* HfTeF2 (P4/mmm), +1% biaxial strain in the (001) plane: GGA-PBEsol (remark: doubtful: the gap is so narrow that the bands may be crossed or inverted) calculated band-gap energy 0.12 eV